DFT results

Q: What does r²SCAN+D4 give for dimorphite (tetraarsenic trisulfide)?
A: The shear modulus is 6 GPa and the Young's modulus is 15 GPa.

Q: What does r2SCAN meta-GGA give for the (0 0 1) face of CdCr$_{2}$SeS$_{3}$ in Imm2, orthorhombic?
A: The surface energy is 0.8 J/m².

Task: estimate the r²SCAN+U result for K2VO3 in Cmcm.
Answer: calculated band gap 2.0 eV

Task: estimate the r²SCAN+rVV10 result for Ho$_{4}$InSe$_{2}$ in Cmcm, orthorhombic.
Answer: density 8.48 g/cm³, energy above competing phases 17 meV/atom and states at Fermi level 0.61 per eV per atom

Q: What does r2SCAN meta-GGA give for Ta$_{6}$Ga$_{5}$ in P6$_{3}$/mmc, hexagonal?
A: The tensile strain at the peak stress is 20 % and the ideal tensile strength along c is 22.7 GPa.

Q: What does r2SCAN meta-GGA give for the (1 1 1) face of MnCo$_{2}$Ga$_{3}$ in P4/mmm, tetragonal?
A: The work function is 4.5 eV.

Q: What does r2SCAN meta-GGA give for FeCoSi2 in P21?
A: The formation energy is -0.4 eV per atom.

Task: estimate the derived from G₀W₀@HSE06 result for Cd$_{5}$TeS$_{4}$ in I$\bar{4}$, tetragonal.
Answer: widening of HSE06's gap by G0W0 0.43 eV